Simulation summary

Within r2SCAN meta-GGA, PtNiGeSi (space group P4mm) is found to have a calculated band gap of 0.00 eV.
SrFe2As2 (101) (space group I4/mmm, No. 139) (7.5 Å slab) was studied in DFT (PBE), where its E_vac − E_F equals 3.98 eV.
Au2O3 (010) (space group Fdd2, No. 43) (9.6 Å slab) was studied in BLYP, where its VBM depth below vacuum equals 6.36 eV.
Mg2Sb3 (11-20) (space group P-3m1, No. 164) (4.8 Å slab) was studied in r2SCAN meta-GGA (remark: doubtful: it includes the strain energy of another functional's geometry), where its surface energy equals 0.39 J/m^2.
Within DFT-LDA, berndtite (SnS2) (space group P-3m1, No. 164) is found to have an average electron effective mass of 0.35 m₀.
A sheet of LiSbO2 (space group P4mm) (1 layer) was studied in HSE06@PBE (remark: doubtful), where its VBM depth below vacuum equals 5.73 eV.
Within DFT (PBEsol), a neutral Zr-on-Hf antisite in Hf3ZrNb4N8 (space group P-6m2, No. 187) (32-atom simulation cell) is found to have a DOS within ~0.4 eV of E_F of 0.361 states/eV per atom.
Within PBE+D3(BJ), Hf3ZrTe5Se3 (space group Cm, No. 8) is found to have a mean atomic volume of 27.3 Å3/atom.